Calculated properties

Calculations on GaAl4N2P3 (I-4m2, No. 119) (+1.6% (001) biaxial strain, out-of-plane dimension fixed) with DFT (LDA) yield an E_strain of 6.660 meV per atom and an average in-plane stress (σ_xx + σ_yy)/2 (tensile > 0) of 4.277 GPa.
Calculations on O1-NiO2 (P-3m1) (-0.75% uniaxial strain along [1-100]) with optPBE-vdW yield an E_strain of 0.581 meV per atom and a tension-positive uniaxial stress of -2.222 GPa.
With SevenNet-l3i5+D3(BJ) (machine-learned potential), we obtain for 2H-WSe2 ([1-100]–[11-20] shear strain: +6.75%) an E_strain of 11.87 meV per atom and a shear stress σ_s of 2.814 GPa.
Calculations on Ga3AlAsSb3 (Pmm2, No. 25) (under biaxial strain of -2.4% in the (100) plane) with SevenNet-0 (machine-learned potential) yield an E_strain of 8.048 meV per atom and an average in-plane stress (σ_xx + σ_yy)/2 (tensile > 0) of -1.897 GPa.
Calculations on AlPO4 (P21) (-1.2% biaxial strain in the (001) plane) with r2SCAN+D3(BJ)-ATM yield an E_strain of 0.527 meV per atom and an average in-plane stress (σ_xx + σ_yy)/2 (tensile > 0) of -0.473 GPa.
Calculations on lithium scandium tantalum oxide (LiSc2TaO6) (R3, No. 146) (under biaxial strain of +1.5% in the (0001) plane) with MACE-MPA-0 (machine-learned potential) yield an E_strain of 4.654 meV per atom and an average in-plane stress (σ_xx + σ_yy)/2 (tensile > 0) of 4.108 GPa.
Calculations on CdB2O4 (Cccm) (-1.6% uniaxial strain along [100]) with r2SCAN+D3(BJ)-ATM yield an E_strain of 3.546 meV per atom and a tension-positive uniaxial stress of -7.616 GPa.
Calculations on indium aluminum nitride (InAlN2) (R3m, No. 160) (under biaxial strain of -0.8% in the (10-10) plane) with PBEsol+D3 yield an E_strain of 1.537 meV per atom and an average in-plane stress (σ_xx + σ_yy)/2 (tensile > 0) of -2.426 GPa.
With OFR2, we obtain for cesium potassium thallium chloride (CsK2TlCl4) (P2/m, No. 10) (under biaxial strain of +2.4% in the (001) plane) an E_strain of 2.020 meV per atom and an average in-plane stress (σ_xx + σ_yy)/2 (tensile > 0) of 0.459 GPa.
Calculations on RbSiH2 (C2, No. 5) (under biaxial strain of +2% in the (100) plane) with MS0 yield an E_strain of 1.062 meV per atom and an average in-plane stress (σ_xx + σ_yy)/2 (tensile > 0) of 0.380 GPa.
With PET-OMat-S (machine-learned potential), we obtain for strontium calcium oxide (SrCa3O4) (Pm-3m, No. 221) (under biaxial strain of +3% in the (001) plane) an E_strain of 15.84 meV per atom and an average in-plane stress (σ_xx + σ_yy)/2 (tensile > 0) of 5.203 GPa.
Calculations on LaCoPoO6 (P312, No. 149) (+4.5% (0001) biaxial strain, out-of-plane dimension fixed) with PET-MAD-S 1.6 (machine-learned potential) yield an E_strain of 55.94 meV per atom and an average in-plane stress (σ_xx + σ_yy)/2 (tensile > 0) of 13.29 GPa.
With DFT-PBEsol, we obtain for B2AsSb (R3m, No. 160) ([1-100] axis strained uniaxially by +3%) an E_strain of 10.18 meV per atom and a tension-positive uniaxial stress of 6.824 GPa.
With DFT-r2SCAN, we obtain for zinc titanium fluoride (ZnTiF6) (Fm-3m, No. 225) (+3% (001) biaxial strain, out-of-plane dimension fixed) an E_strain of 17.27 meV per atom and an average in-plane stress (σ_xx + σ_yy)/2 (tensile > 0) of 5.661 GPa.
With DFT-r2SCAN, we obtain for Cs2BaCaZnSe4 (Cm) (+2% biaxial strain in the (010) plane) an E_strain of 2.662 meV per atom and an average in-plane stress (σ_xx + σ_yy)/2 (tensile > 0) of 0.561 GPa.
Calculations on Bi2O2Se (I4/mmm, No. 139) ([100] axis strained uniaxially by -1%) with GAM yield an E_strain of 0.736 meV per atom and a tension-positive uniaxial stress of -1.072 GPa.